## tetragonal CrSi2Ti5 (P-4m2, no. 115)
RPA@r2SCAN results
formation energy: -0.34 eV per atom

## trigonal CdPbS3Sn (P3m1, no. 156), (11-20) facet, 4.0 Å thick film
HSE06 hybrid DFT results
ionization energy: 5.49 eV

## hexagonal Cu3Ga2Y (P6_3/mmc, no. 194), (10-10) facet, 7.1 Å thick film
HISS results
work function: 4.20 eV

## triclinic InS2Sb3Te4 (P1, no. 1), ultrathin sheet, number of layers: 1
HSE06+D3(BJ) results
electron affinity: 4.75 eV